Calculated properties

triclinic NaLiCr₂O₄ in No. 2 by r2SCAN -> max. atomic spin moment m_s 2.404 μB
(101̄1)-oriented α-Ti₂O₃ surface, d_slab = 8.3 Å by BLYP -> density of electronic states g(E) within roughly 0.2 eV on either side of the Fermi level 0.422 states/eV per atom
post-perovskite CaIrO₃, neutral O monovacancy (5-fold site), relative to the pure elements, supercell of 30 atoms by MACE-MPA-0 (machine-learned potential) -> defect formation enthalpy ΔH_f 3.5 eV
monoclinic MoSSe in No. 8, two-dimensional crystal, 1-layer-thick film by r2SCAN+D3(BJ) -> cleaving energy 0.4 J/m2
triclinic Ga₈Se₇S in No. 1, neutral Ga monovacancy (site 7 of 8), relative to the pure elements, supercell of 32 atoms by MS2 (remark: doubtful: it includes the strain energy of another functional's geometry) -> defect formation enthalpy ΔH_f 2.3 eV
TiS3 in P21/m, sheet, 2 layers by LDA -> electron affinity χ 5.3 eV
(0001)-oriented hcp Ag surface, d_slab = 12.0 Å by SCC-DFTB (tight binding) -> density of electronic states g(E) within roughly 0.2 eV on either side of the Fermi level 0.364 states/eV per atom
trigonal Ga₃AsSb₂ in No. 156, neutral Ga interstitial, relative to the pure elements, supercell of 24 atoms by PBEsol (remark: doubtful: it includes the strain energy of another functional's geometry) -> defect formation enthalpy ΔH_f 1.4 eV
ScAlO3 in R3c, neutral Al vacancy, 40-atom cell, from the pure elements by PBE -> defect formation enthalpy ΔH_f 11.6 eV
(001)-oriented Ni surface, d_slab = 8.7 Å by PBE -> total magnetic moment per atom 0.6 μB/atom
(112̄0)-oriented trigonal Cu₂InAlSe₄ surface in No. 164, d_slab = 3.9 Å by PBE -> E_surf 0.0 J/m2
(112̄0)-oriented trigonal GaAlN₂ surface in No. 156, d_slab = 6.3 Å by PET-OMat-S (machine-learned potential) -> E_surf 1.9 J/m2
Ti2GaAl in Pmmm by PBEsol (remark: without LO-TO splitting) -> maximum zone-center phonon frequency (no LO-TO splitting) 323 1/cm
In2AlAs2Sb in P3m1, (11-20) surface, 8.7 Å film by PBE+D3(BJ) -> electron affinity χ 3.9 eV
trigonal ZrPCl in No. 156, two-dimensional crystal, 3 layers thick by HSE06@PBE (remark: doubtful) -> electron affinity χ 3.3 eV
(112̄0)-oriented trigonal AlBN₂ surface in No. 156, d_slab = 7.1 Å by r2SCAN -> ionization potential 5.1 eV